Computed values

When layered LiTiO2 [R-3m] (uniaxial [1-100] strain of +1.6%, laterally clamped) is calculated with PBE, the calculated bandgap energy is 0.00 eV. When Al4Se3S [Pm] is calculated with PBE+D3(BJ) (remark: without LO-TO splitting), the ω_max(Γ) is 470 cm⁻¹. We ran LDA on Ge2Ga2Te5 [P-3m1] and found that its electronic density of states near the Fermi level (within about 0.2 eV) is 0.398 states/eV per atom. When Na6SbBi [P-6m2] (-1% axial strain in the [0001] direction) is calculated with PBEsol, the mean atomic volume is 29.4 A^3/atom.